First-principles data

Ta3Pd [Pm-3n, cubic] by r2SCAN => shear modulus (Hill average) 94.65 GPa, Young's modulus (Hill average) 248.4 GPa, elastic constant C11 425.3 GPa, elastic constant C12 118.2 GPa, elastic constant C44 67.75 GPa, Poisson's ratio (Hill average) 0.312
(100)-oriented Ba2AgO4 surface [I4/mmm, tetragonal], 10.3 Å film by HSE06 => density of states within about 0.2 eV of the Fermi level 0.099 states/eV per atom
Sn3Ge8Si [Cm, monoclinic], C_Ge defect (site 8 of 8), 1 in 24 by r2SCAN => computed gap between filled and empty levels 0.000 eV
Ag2CuSn [Pmmn, orthorhombic] by r2SCAN => volume 17.3 Å³ per atom
TaPtTe5 [Cmcm, orthorhombic], sheet, 1 layer by r2SCAN+D3(BJ) (remark: doubtful) => work function 4.90 eV
Ti2TaMo2 [R-3m] by SCAN+rVV10 => energy of formation -0.16 eV per atom
TaRhNiZn [I-4m2], (100) surface, 3.9 Å film by WC => surface energy 2.63 J/m²
Ca2Mg3Ir [P63/mmc], (10-10) surface, 15.3 Å film by r2SCAN => work function 2.94 eV
(110)-oriented Mn2VS4 surface [C2/m, monoclinic], 9.2 Å film by r2SCAN => mean distance to the nearest neighbour 2.354 Å, distance between the film's outermost nuclei 9.126 Å, shortest distance between two atoms 2.279 Å
ordered Sn0.5Si2.5N4 [F-43m, cubic] by HSE06 => hole mass (harmonic mean over directions) 0.827 m_e, energy of mixing from Si3N4 and Sn3N4 in the Fd-3m structure 84.66 meV/atom
hexagonal Cu3P by r2SCAN => density of states within about 0.4 eV of the Fermi level 0.130 states/eV per atom
TiCoSi [P-62m, hexagonal], Ta_Ti defect, 1 in 9 by r2SCAN => substitution energy 0.48 eV
K2ThF6 [P-62m], neutral K vacancy, 27-atom cell, from the pure elements by r2SCAN+D4 (remark: doubtful: it includes the strain energy of another functional's geometry) => defect formation energy 7.47 eV
La3Rh2 [R-3, rhombohedral] by BEEF-vdW => density of states within about 0.4 eV of the Fermi level 0.856 states/eV per atom
Fe5W3B8 [C2, monoclinic] by MACE-MPA-0 (machine-learned potential) => transverse speed of sound in a polycrystal 3.592 km/s, elastic Debye temperature 572.6 K
RbCl2F [Cm, monoclinic] by GAM => mean electronic relative permittivity 2.331, long-wavelength refractive index (mean over directions) 1.527
Cr3WMo2C6 [P3m1], neutral Mo vacancy (site 1 of 2), 48-atom cell by PBEsol+DMFT => largest lasting moment of a d shell in the paramagnet 0.098 μB, largest instantaneous moment of a d shell 1.857 μB
(10-10)-oriented NiCuAl4 surface [P-3m1, trigonal], 7.3 Å film by PBEsol => work function 4.25 eV
Rb3CrF6 [Fm-3m, cubic] by LDA+U => net moment 0.30 μB per atom
(11-20)-oriented ordered In0.2Ga0.2Al0.6P surface [R3m, rhombohedral], 3.9 Å film by LAK => computed band gap 2.65 eV
Cu2TeSe3 [Cc], (010) surface, 17.1 Å film by WC (remark: doubtful: it includes the strain energy of another functional's geometry) => surface energy 0.28 J/m²
(010)-oriented Au2ZnAl2 surface [Pmmn, orthorhombic], 10.8 Å film by r2SCAN (remark: doubtful) => density of states within about 0.2 eV of the Fermi level 0.249 states/eV per atom
ordered Sc2Ga2.5Al0.5 [P4/m, tetragonal] by r2SCAN => density of states within about 0.4 eV of the Fermi level 0.438 states/eV per atom
Ag3PSe4 [Pmn21], Sn substituting for Ag (site 1 of 2), 1 in 12 by r2SCAN => substitution energy 0.47 eV